DFT results

As1 Ba1 O6 V1 in P21/c | r2SCAN | shear modulus G 30.9 GPa | E 79.9 GPa | Poisson's ratio 0.29 | density ρ 4.56 g/cm³ | B 60.0 GPa | universal elastic anisotropy index 0.97
As1 Ti3 in I-4 | r2SCAN | shear modulus G 79.2 GPa | E 200 GPa | Poisson's ratio 0.26 | density ρ 5.55 g/cm³ | B 140 GPa | universal elastic anisotropy index 0.06
huntite-type terbium ferroborate | r2SCAN+U | shear modulus G 59.9 GPa | E 162 GPa | Poisson's ratio 0.35 | density ρ 4.66 g/cm³ | B 174 GPa | universal elastic anisotropy index 1.7
Ni2 S5 Sr2 Zr1 in C2/m | r2SCAN | shear modulus G 33.3 GPa | E 85.0 GPa | Poisson's ratio 0.27 | density ρ 4.52 g/cm³ | B 62.5 GPa | universal elastic anisotropy index 0.49
Al4 Ba3 Ga4 in Immm | r2SCAN | shear modulus G 32.8 GPa | E 79.5 GPa | Poisson's ratio 0.21 | density ρ 4.58 g/cm³ | B 44.9 GPa | universal elastic anisotropy index 0.36
Si1 Y3 Zn3 in Imm2 | r2SCAN | shear modulus G 44.2 GPa | E 110 GPa | Poisson's ratio 0.25 | density ρ 5.30 g/cm³ | B 71.6 GPa | universal elastic anisotropy index 0.48
C8H9N3O2S2 in P-1 | r2SCAN+rVV10 | shear modulus G 6.9 GPa | E 18.0 GPa | Poisson's ratio 0.30 | density ρ 1.70 g/cm³ | B 14.2 GPa | universal elastic anisotropy index 2.2
Nb2BS in P63/mmc | r2SCAN | shear modulus G 126 GPa | E 309 GPa | Poisson's ratio 0.23 | density ρ 6.68 g/cm³ | B 191 GPa | universal elastic anisotropy index 0.14
Mg1 Ru1 Sn1 in I4mm | r2SCAN | shear modulus G 79.4 GPa | E 194 GPa | Poisson's ratio 0.22 | density ρ 7.90 g/cm³ | B 114 GPa | universal elastic anisotropy index 0.69
Ba5InAl5 in P-6m2 | r2SCAN | shear modulus G 17.7 GPa | E 44.1 GPa | Poisson's ratio 0.24 | density ρ 4.28 g/cm³ | B 28.5 GPa | universal elastic anisotropy index 0.08
CaCu5-type LaCu5 in P6/mmm | r2SCAN | shear modulus G 30.8 GPa | E 84.3 GPa | Poisson's ratio 0.37 | density ρ 8.13 g/cm³ | B 108 GPa | universal elastic anisotropy index 0.01
Hf5RuRh4 in P4/mmm | r2SCAN | shear modulus G 37.0 GPa | E 104 GPa | Poisson's ratio 0.41 | density ρ 13.6 g/cm³ | B 194 GPa | universal elastic anisotropy index 2.7
Ca2 Ga1 Ni9 in Cmmm | r2SCAN | shear modulus G 67.4 GPa | E 173 GPa | Poisson's ratio 0.29 | density ρ 6.88 g/cm³ | B 135 GPa | universal elastic anisotropy index 0.13
La1 Mg4 Si2 in P42/mnm | r2SCAN | shear modulus G 44.1 GPa | E 106 GPa | Poisson's ratio 0.20 | density ρ 3.18 g/cm³ | B 59.5 GPa | universal elastic anisotropy index 0.04
Bi4 O9 Zn1 in P2/c | r2SCAN | shear modulus G 37.9 GPa | E 99.3 GPa | Poisson's ratio 0.31 | density ρ 8.61 g/cm³ | B 83.7 GPa | universal elastic anisotropy index 0.21
Ge1 S2 Se2 Sr2 in P21/m | r2SCAN+rVV10 | shear modulus G 20.4 GPa | E 52.1 GPa | Poisson's ratio 0.28 | density ρ 4.26 g/cm³ | B 38.9 GPa | universal elastic anisotropy index 0.89